Calculated properties

We ran PBEsol ΔSCF on r2SCAN+rVV10 geometries on a surface Al atom (bonded to 3 O, and to O of the adsorbate; 0.4 Å above the adsorbate-free surface's top heavy atom) beside intact adsorbed AlMe2(OiPr) on pristine α-Al2O3(0001) (areal coverage of 0.73 per square nanometer) (remark: its lab check passed, but had no case like this; its calibration, in a metal, may not carry over; at best metastable, as a reacted form is lower) and found that its binding energy Eb of the aluminum 2p3/2 level with respect to the vacuum level of the surface without adsorbates (calibrated to one measured line) is 78.75 eV. When a surface Al atom (bonded to H and 3 N; 0.1 Å above the adsorbate-free surface's top heavy atom) beside reacted H2 (split into H (on N) and H (on Al)) on clean AlN(10-10) (areal coverage of 1.08 per square nanometer) is calculated with PBEsol ΔSCF on r2SCAN+rVV10 geometries (remark: its lab check passed, but had no case like this; its calibration, in a metal, may not carry over; other products may be lower), the binding energy Eb of the aluminum 2p3/2 level with respect to the vacuum level of the surface without adsorbates (calibrated to one measured line) is 77.23 eV.